r²SCAN+rVV10 predicts that the (101) surface of K2NaAgAl4S8 (P21/c) has a surface energy of 0.68 J/m².

r²SCAN+rVV10 predicts that a cubic BiRhTe(210) slab (P2₁3, cubic) has a surface energy of 1.18 J/m².

DFT (r2SCAN) predicts that the (001) surface of Zr6Ta2O17 (Ima2) has a surface energy of 1.62 J/m².

DFT (r2SCAN) predicts that the (101) surface of alpha-MoSi2 (I4/mmm) has a surface energy of 2.34 J/m².

DFT (r2SCAN) predicts that an orthorhombic MnRuSn(010) slab (Cmcm, orthorhombic) has a surface energy of 1.17 J/m².

DFT (r2SCAN) gives a tetragonal ordered ZnSn₀.₅Si₀.₅Sb₂(211) slab (I-4, tetragonal) a surface energy of 0.61 J/m².

DFT (r2SCAN) gives a monoclinic Mn₅FeAs₄(100) slab (C2/m, monoclinic) a surface energy of 0.87 J/m².

r²SCAN+rVV10 predicts that a rhombohedral SiPF₇(13-41) slab (R3m, rhombohedral) has a surface energy of 0.10 J/m².